- cinnabar-type HgSe in P3221, (10-12) surface: r2SCAN+rVV10 surface energy 0.36 J/m2
- Ta(CN2)N in C2/m: r2SCAN+rVV10 volume 14.8 Å³/atom